First-principles data

GeSi2N4 (Cc, #9) (uniaxial [001] strain of -3%, laterally clamped) was studied in GFN1-xTB (tight binding) (remark: doubtful), where its hole eff. mass (directional harmonic avg.) equals 2.235 m_e.

Within PBE+D3(BJ), ordered AlSe0.75S0.25 (P3m1, #156) is found to have a hole eff. mass (directional harmonic avg.) of 0.462 m_e, a Hill-averaged shear modulus GH of 18.82 GPa, a Young's modulus (Voigt–Reuss–Hill average) of 47.12 GPa, a C11 of 96.56 GPa and a C12 of 25.74 GPa.

B2NP (Pmm2, #25) was studied in PBE+D3(BJ), where its hole eff. mass (directional harmonic avg.) equals 0.512 m_e.

Within r²SCAN, MgSO4 (Cmcm) (-0.75% uniaxial strain along [010]) is found to have a hole eff. mass (directional harmonic avg.) of 2.098 m_e, an E_strain of 0.367 meV/atom and a uniaxial stress (+ tensile, − compressive) of -0.978 GPa.

K2SbNbO6 (Pm, #6) (strained +1.5% in shear between [100] and [010]) was studied in GGA-PBEsol (remark: doubtful: it relaxed to a cell whose proportions differ from the given one's by over 8%), where its hole eff. mass (directional harmonic avg.) equals 1.206 m_e, its E_strain equals 1.040 meV/atom and its τ_shear equals 1.467 GPa.

ordered In1.25Ga0.75O3 (P1, #1) (+2% biaxial (001) strain at constant perpendicular cell length) was studied in GGA-PBE (remark: doubtful), where its hole eff. mass (directional harmonic avg.) equals 3.140 m_e and its E_strain equals 9.350 meV/atom.

Within rVV10, a two-dimensional (2D) nanosheet of ordered SnSe0.25S1.75 is found to have a hole eff. mass (directional harmonic avg.) of 0.519 m_e.

Within GGA-PBE, ordered Mg0.25Zn0.75O (Cm, #8) is found to have a hole eff. mass (directional harmonic avg.) of 0.666 m_e.

LiPC2O6 (R32, #155) was studied in DFT-LDA, where its hole eff. mass (directional harmonic avg.) equals 3.175 m_e.

Within GGA-PBEsol, PbMgSSe (R3m) is found to have a hole eff. mass (directional harmonic avg.) of 0.283 m_e.

ordered W0.75Mo0.25S2 (P-6m2, #187) (ε_biax = +2.25% in the (0001) plane) was studied in GFN1-xTB (tight binding), where its hole eff. mass (directional harmonic avg.) equals 0.634 m_e, its E_strain equals 11.84 meV/atom and its ⟨σ∥⟩ (tension positive) equals 4.726 GPa.

Within GGA-PBE, Sn2GeSiO8 (Pmmm, #47) is found to have a hole eff. mass (directional harmonic avg.) of 1.551 m_e.

MgSiN2 (R3m, #160) was studied in PBE+D3(BJ) (remark: doubtful), where its hole eff. mass (directional harmonic avg.) equals 0.910 m_e.

Na2PtH4 (sodium platinum hydride) (I4/mmm, #139) (+3% biaxial (100) strain at constant perpendicular cell length) was studied in GGA-PBE (remark: doubtful), where its hole eff. mass (directional harmonic avg.) equals 2.405 m_e.

Within PBEsol+D3(BJ), BaZnC2O6 (R-3m, #166) is found to have a hole eff. mass (directional harmonic avg.) of 1.742 m_e.

AlCl3 (C2/m) (+1.2% biaxial strain in the (001) plane) was studied in PBE+D3, where its hole eff. mass (directional harmonic avg.) equals 1.633 m_e, its E_strain equals 1.956 meV/atom and its ⟨σ∥⟩ (tension positive) equals 1.129 GPa.

Within PBE+D3(BJ), ordered AlTe0.5Se0.5 (R3m, #160) is found to have a hole eff. mass (directional harmonic avg.) of 0.328 m_e, a Hill-averaged shear modulus GH of 17.06 GPa, a Young's modulus (Voigt–Reuss–Hill average) of 42.58 GPa, a C11 of 80.80 GPa and a C12 of 20.87 GPa.

Within AM05, KLaZr2O6 (potassium lanthanum zirconium oxide) (Amm2, #38) is found to have a hole eff. mass (directional harmonic avg.) of 1.401 m_e.

Sr2HfTiO6 (strontium hafnium titanium oxide) (Amm2, #38) (strained +2.4% in shear between [001] and [100]) was studied in GGA-PBE (remark: doubtful), where its hole eff. mass (directional harmonic avg.) equals 1.348 m_e.

KInP2S7 (C2, #5) was studied in GGA-PBEsol (remark: doubtful), where its hole eff. mass (directional harmonic avg.) equals 1.103 m_e.

CsInCl4 (cesium indium chloride) (P42/nmc, #137) (under 4 GPa pressure) was studied in GGA-PBEsol (remark: doubtful), where its hole eff. mass (directional harmonic avg.) equals 1.128 m_e.

Within GGA-PBE, MgGeO2 (Pm) is found to have a hole eff. mass (directional harmonic avg.) of 2.426 m_e.

In4Ga4P5As3 (Cm, #8) ([010] axis strained uniaxially by +1.6%) was studied in PBE+D3(BJ), where its hole eff. mass (directional harmonic avg.) equals 0.106 m_e, its E_strain equals 1.796 meV/atom and its uniaxial stress (+ tensile, − compressive) equals 1.481 GPa.

Within GGA-PBE, Zn2NBr (Pnma, #62) (remark: doubtful) is found to have a hole eff. mass (directional harmonic avg.) of 0.777 m_e.

trigonal Cs3Sb2Cl9 (P321, #150) was studied in LAK, where its hole eff. mass (directional harmonic avg.) equals 0.828 m_e.

AlInGa2O6 (aluminum indium gallium oxide) (P-3m1, #164) was studied in GGA-PBEsol, where its hole eff. mass (directional harmonic avg.) equals 1.626 m_e.

Within GGA-PBEsol, Cu2ZnHfS4 (I-4) (+1% uniaxial strain along [110]) (remark: doubtful) is found to have a hole eff. mass (directional harmonic avg.) of 0.771 m_e.

ScPb2TaO6 (scandium lead tantalum oxide) (Pmm2, #25) ([001] axis strained uniaxially by +1%) was studied in GGA-PBE (remark: doubtful), where its hole eff. mass (directional harmonic avg.) equals 0.616 m_e.

Experimentally, unstrained MnO (NaCl type, rhombohedrally distorted, R-3m) has an ordered moment of 4.7 μB (for Mn). MnO (manganese oxide) (R-3m, #166) ([11-20] axis strained uniaxially by +2%) was studied in GGA-PBEsol, where its hole eff. mass (directional harmonic avg.) equals 0.696 m_e, its max. atomic spin moment ms equals 4.263 Bohr magnetons, its E_strain equals 1.905 meV/atom and its uniaxial stress (+ tensile, − compressive) equals 3.008 GPa.

stishovite (SiO2) (P42/mnm, #136) was studied in GGA-PBE, where its hole eff. mass (directional harmonic avg.) equals 1.276 m_e.

Within r²SCAN, a two-dimensional (2D) nanosheet of H4MgCdO4 (+1% in-plane biaxial strain) (remark: doubtful) is found to have a hole eff. mass (directional harmonic avg.) of 1.200 m_e.

Within GGA-PBE, LaYSc2O6 (lanthanum yttrium scandium oxide) (R32, #155) is found to have a hole eff. mass (directional harmonic avg.) of 0.821 m_e.